Q: What does PET-OMAD-S (machine-learned potential) give for AgAlSiS4 (C2)?
A: The modulus of rigidity (Hill average) is 16.83 GPa, the VRH Young's modulus is 44.37 GPa, the polycrystalline Poisson's ratio ν (Hill average) is 0.318, the vL (polycrystal) is 4.412 km s⁻¹, the polycrystalline transverse sound velocity is 2.280 km s⁻¹ and the ΘD (elastic) is 274.0 K.

Q: What does HSE give for tetragonal BaZnCd₆ (P4/mmm) (+1% biaxial strain parallel to (110))?
A: The D(E) averaged from about 0.2 eV below to about 0.2 eV above EF is 0.438 states/eV per atom, the energy relative to the unstrained structure is 1.195 meV/atom and the average in-plane stress (tensile positive) is 0.736 GPa.

Q: What does r²SCAN give for orthorhombic TaRh₂ (Cmcm)?
A: The formation energy from the elements is -0.57 eV atom⁻¹.

Task: estimate the vdW-DF-cx result for orthorhombic YSc₃In₂N₆ (Amm2).
Answer: calculated VBM–CBM gap 0.80 eV

Task: estimate the MACE-MPA-0 (machine-learned potential) result for tetragonal CoPtNi₃Al₅ (I4/mmm).
Answer: modulus of rigidity (Hill average) 63.25 GPa, VRH Young's modulus 169.9 GPa, ω_max(Γ) of the simulation cell 342.6 cm^-1, energy relative to the P4mm ordering with 18% unlike pairs 6.721 meV/atom, polycrystalline Poisson's ratio ν (Hill average) 0.343 and vL (polycrystal) 5.925 km s⁻¹

Q: What does GGA-PBEsol give for Fe3Rh2 (P4/mmm) (remark: without LO-TO splitting)?
A: The maximum zone-center phonon frequency (no LO-TO splitting) is 291 cm^-1.

Q: What does PBEsol+DMFT give for orthorhombic Ti₂V₂CN₃ (Cmmm) (uniaxially strained by +3.6% along [001], zero transverse strain)?
A: The largest persistent d-electron local moment in the paramagnet is 0.399 Bohr magnetons, the maximum short-time (τ = 0) d-shell moment is 1.816 Bohr magnetons and the quasi-particle mass in units of the bare band mass is 1.438.

Q: What does TASK give for monoclinic C₇H₅As (Pc) (remark: doubtful)?
A: The hole conductivity effective mass (directional harmonic mean) is 2.753 mₑ.

Q: What does HSE give for cubic nickel fluoride (NiF₂) (Pa-3) (in the PdF₂ lattice)?
A: The calculated VBM–CBM gap is 5.69 eV.
Measurements on unstrained NiF2 (P42/mnm) find a band gap of 9.0 eV.

Task: estimate the EAM (force field) result for monoclinic Co₃Ag₂Cu (C2/m).
Answer: lowest zone-centre optic mode frequency (negative when imaginary) 84.81 cm^-1

Q: What does HSE give for InGa4P2As3 (Imm2) (-4.5% biaxial strain in the (001) plane, other dimensions held)?
A: The mean nearest-neighbour distance is 2.364 Å, the smallest first-neighbour distance of gallium is 2.318 Å and the d_max from Ga to its first coordination shell is 2.383 Å.

Task: estimate the SevenNet-0 (machine-learned potential) result for rhombohedral In₃Al₂N₂As₃ (R3m) (+1.2% biaxial strain parallel to (0001)).
Answer: energy relative to the unstrained structure 2.236 meV/atom and average in-plane stress (tensile positive) 1.391 GPa

Task: estimate the SevenNet-0 (machine-learned potential) result for tetragonal ordered GeMgS₀.₅Te₁.₅ (P4/mmm).
Answer: modulus of rigidity (Hill average) 29.58 GPa, VRH Young's modulus 74.32 GPa, elastic stiffness constant C11 87.59 GPa, elastic stiffness constant C12 43.63 GPa, elastic stiffness constant C13 18.37 GPa and elastic stiffness constant C33 121.5 GPa

Q: What does PET-OMat-S (machine-learned potential) give for hexagonal LaErNi₄Ga₂ (P-6m2)?
A: The elastic stiffness constant C44 is 24.85 GPa, the polycrystalline Poisson's ratio ν (Hill average) is 0.316, the vL (polycrystal) is 4.082 km s⁻¹, the polycrystalline transverse sound velocity is 2.117 km s⁻¹ and the ΘD (elastic) is 273.3 K.

Q: What does LDA give for Ti2Ta3Si4 (P21/c)?
A: The D(E) averaged from about 0.4 eV below to about 0.4 eV above EF is 0.452 states/eV per atom.

Q: What does rVV10+SOC give for rhombohedral ScHI₂ (R3m)?
A: The calculated VBM–CBM gap is 1.72 eV.

Task: estimate the MS-PBEl result for BaRuPF (P4/nmm) (+2% uniaxial strain along [100], other dimensions held).
Answer: D(E) averaged from about 0.2 eV below to about 0.2 eV above EF 0.288 states/eV per atom

Task: estimate the GGA-PBEsol result for orthorhombic TiMoPtSi₃ (Amm2) ([001] axis strained uniaxially by -1.2%).
Answer: d_max from Pt to its first coordination shell 2.368 Å and average transverse strain 0.358 %

Task: estimate the mBJ result for rhombohedral TiSHI (R3m).
Answer: CBM effective mass 1.57 mₑ

Task: estimate the r²SCAN result for CsTlTaCl6 (P3m1) (+3% biaxial strain in the (0001) plane, other dimensions held).
Answer: mean nearest-neighbour distance 2.640 Å, smallest first-neighbour distance of thallium 3.207 Å and d_max from Tl to its first coordination shell 3.686 Å

Task: estimate the AM05 result for rhombohedral KAgCl₃ (R-3c) (R-3c before relaxation).
Answer: D(E) averaged from about 0.2 eV below to about 0.2 eV above EF 0.270 states/eV per atom

Q: What does r²SCAN give for orthorhombic Y₂TaCo₂ (Immm)?
A: The volume is 19.2 Å3/atom.

Q: What does GGA-PBEsol give for orthorhombic Ta₃W₂Mo₃ (Pmmm)?
A: The D(E) averaged from about 0.2 eV below to about 0.2 eV above EF is 0.500 states/eV per atom.

Task: estimate the B1WC result for cubic ScPb₂TaO₆ (remark: doubtful: the step to a band edge, which was taken from another method's bands, may not hold here).
Answer: calculated VBM–CBM gap 3.93 eV

Task: estimate the GFN1-xTB (tight binding) result for 2H-gallium phosphide (shear strain of +1.12% between the [1-100] and [11-20] directions).
Answer: energy relative to the unstrained structure 0.339 meV/atom and shear stress σs 0.438 GPa

Task: estimate the PET-OMAD-S (machine-learned potential) result for triclinic Cu₂HgSiS₂TeSe (P1) (-3% biaxial strain parallel to (001)).
Answer: energy relative to the unstrained structure 8.571 meV/atom and average in-plane stress (tensile positive) -2.135 GPa

Task: estimate the MACE-MPA-0 (machine-learned potential) result for orthorhombic Cs₂YbBrCl₃ (Cmme).
Answer: volume 38.9 Å3/atom

Q: What does Stillinger-Weber (force field) give for CdHg4Te5 (I-4)?
A: The lowest zone-centre optic mode frequency (negative when imaginary) is 52.14 cm^-1.

Task: estimate the HSE result for Ge4STe3 (R3m) (+0.5% biaxial strain in the (0001) plane).
Answer: calculated min. direct gap 0.415 eV

Q: What does GGA-PBEsol give for tetragonal ordered CuAl₀.₅Ga₀.₅Se₂ (I-4)?
A: The calculated min. direct gap is 0.517 eV.

Task: estimate the PBEsol0 result for rhombohedral ordered Ga₂Sb₁.₅As₃.₅ (R3) (remark: doubtful).
Answer: calculated VBM–CBM gap 1.01 eV

Q: What does mBJ give for orthorhombic SrZn₂O₃ (Immm)?
A: The calculated VBM–CBM gap is 3.03 eV.